Formula	Space group	System	Theory	Remark	Result
initially bare rutile SnO2(110), after adsorbing 3.1 HBr per nm²	-	reaction HBr(g) → HBr(surface, split or whole), 1.29 nm² cell	r²SCAN+rVV10	not checked against measurements; sensitive to the slab's thickness	coverage-averaged reaction energy, 0 → this coverage -2.47 eV; average ΔE of reaction over the coverage range from 2.3 per nm² to the present coverage -2.09 eV
In atom inserted into amorphous HfO₂	-	charge state 0, averaged over the lowest-energy site in each cell	r²SCAN	this method missed its lab check; a learned potential made the glass; charge or spin leaves the guest in some cells	shortest In–X distance (X = any atom) 2.21 Å
cubic Mo	Im3̄m	interstitial-substitutional N-S pair (S on the Mo site), supercell, N_sites = 108	r²SCAN	not checked against measurements; the interaction reaches far, so further shells and periodic images may matter	Eb of the most stable configuration found (Eb > 0 for attraction) 1.082 eV
hexagonal molybdenum carbide MoC	P6̄m2	Cr interstitial defect (Crᵢ)	optB86b-vdW on r²SCAN geometries	not checked against measurements	Cr defect formation energy (reference: elemental bulk Cr) 6.33 eV
the gas-phase dissociative electron attachment e⁻ + CrO2(OEt)2 → CrO2(OEt)⁻ + OEt	-	-	PBE0-D3(BJ)//ωB97X-D3(BJ)	not checked against measurements; the double hybrid and the other functionals disagree; a structure keeps a stray imaginary mode	thermochemical threshold Eth(0 K) 0.27 eV
β-Si₃N₄(0001) surface terminated with 6.0 F and 6.0 NH per nm²	-	etch step (*N)2SiF2 + Cl(g) → (*N)SiClF2 + *N• (Cl• breaking the Si-N back bond, from the Si side; once the site has reacted with 1 HF; the site also has a dative bond to *NH2), surface unit cell of 1.50 nm²	HSE06-D3(BJ)//r²SCAN+rVV10	not checked against measurements; other bonds change too; without the halogen atom's spin-orbit coupling	E(product) − E(separated reactants) -0.53 eV; energy of reaction at the most stable site found, referenced to the separated reactants -0.56 eV
gallium arsenide GaAs	-	vacancy-Te pair (VAs–TeAs), net magnetization 0 μB (q = +2), 1 μB (q = +1)	DD-r²SCAN	one charge is never the lowest (negative U)	(2+/+) charge transition level above the VBM 0.61 eV; (2+/+) charge transition level below the CBM 0.74 eV
C	Fd-3m	Mn on C's site, charge +1, 2 unpaired electrons	HSE06 (partly with r²SCAN force constants) + T-matrix	not checked against measurements; leaves out scattering by the defect's spin or reorientation; from a small supercell, whose images affect the defect strongly	first (lowest) phonon-scattering resonance frequency, from phase shifts, whether sharp or broad 6.7 THz
thermal atomic layer deposition of Ni₂Al₃ from sequential pulses of Ni(CH₂CHCH₂)₂ and AlH₃(N(CH₃)₃) on the Al-terminated Ni₂Al₃(101̄1) surface	-	doses: 10 Pa for 2 s then 100 Pa for 10 s, with 5 s purges	a mean-field microkinetic model on r²SCAN+rVV10//rev-vdW-DF2 (worse than guessing on published processes)	this model missed its lab check; growth from the precursor alone may be false; the precursor already loosens a ligand as it lands; the model has no sink for the precursor's carbon, so any that stays limits growth; the cycles deposit an excess of the co-reactant's metal, off the film's composition; the co-reactant alone keeps depositing its own metal	net areal density of Al atoms added per cycle at 400 °C 1.1e+07 atoms/nm²; net areal density of Ni atoms added per cycle at 400 °C 3.0 atoms/nm²
hexagonal La₂O₃	-	Sb-on-La substitution (SbLa), spin magnetic moments of 0 and 1 μB in charge states +2 and +1, respectively, metastable in charge state +1	r²SCAN + one-dimensional multiphonon theory with HSE06 coupling	one charge is never the lowest (negative U); one vibration describes it poorly; the host also self-traps holes; from an extrapolated curve; depends on where the coupling is taken; such values missed their lab check badly, and real capture can be far faster	hole trapping cross-section at 300 K, direct multiphonon mechanism, trap charge +1 before capture 3.7e-17 cm²
solid Mg(C9H15BN)2 (C9H15BN has SMILES CC1=CB(N(C)C)C=C(C)[CH-]1)	-	molecular crystal in the P21/c structure, primitive cell of 2 formula units	rev-vdW-DF2	this method missed its lab check on differences between like compounds; probably too high, as the crystal has no thermal expansion or disorder; a very soft mode may overstate the entropy and pressure	molar sublimation entropy Δ_subS_m(298 K, 1 bar) 253 J/(mol K)
ZnInGaO4	R3m	V on Zn's site, ordered model, charge +1, 2 unpaired electrons, no free-carrier scattering, 1e20 defects/cm³	r²SCAN + T-matrix and Boltzmann transport	this method missed its lab check on dopants that give free carriers; the defect's scattering is probably a little low; leaves out scattering by the defect's spin or reorientation; the real, disordered material conducts heat much less well	average phonon-defect scattering rate at 0.5 THz 0.0017 ns⁻¹; average phonon-defect scattering rate at 1 THz 0.039 ns⁻¹; average phonon-defect scattering rate at 1.5 THz 0.36 ns⁻¹; average phonon-defect scattering rate at 2 THz 1.3 ns⁻¹; average phonon-defect scattering rate at 3 THz 20 ns⁻¹; average phonon-defect scattering rate at 4 THz 19 ns⁻¹
AlCl₂* + CuCl* → AlCl₃* + Cu* reaction on the θ phase of CuAl₂, (101) surface, Al/Cu-terminated	-	-	r²SCAN+rVV10//rev-vdW-DF2	this method puts whole depositions too far uphill	ΔrE for separately adsorbed species -0.20 eV
reaction consuming 5 Ti(CH₃)Cl₃(g) and 21 SiH₃Cl(g) and releasing 18 SiH₂Cl₂(g), 11 H₂(g) and 5 CH₄(g) per Ti₅Si₃(s) formed	-	-	ωB97M-V with measured sublimation enthalpies and rev-vdW-DF2's formation energy of the solid	this method missed its lab check	enthalpy of reaction at 298 K -9.05 eV
adsorbate-free monoclinic HfO₂(1̄11)	-	band of the symmetric C-H stretch of CH3 bonded to Si (the lower in wavenumber of 2 such; one mode per cell) at the reacting site after the step SiMe3Cl → SiMe3* + Cl*, 1.3 nm² supercell	rev-vdW-DF2	such values missed their lab check in r2SCAN+rVV10; the product may have lower forms	harmonic wavenumber 2889 1/cm
gallium nitride GaN	-	F-Cd pair (Fᵢ–Cd_Ga), charge -1, spin 1/2, about C1 symmetry, nucleus: Ga with 4 N at 1.93 to 1.95 Å, 4.54 Å from the atom with the most spin	DD-PBE0 on HSE06 geometries	-	⁶⁹Ga quadrupolar coupling constant CQ -5.22 MHz; site spin magnetisation (Voronoi-cell integration) 0.007 electrons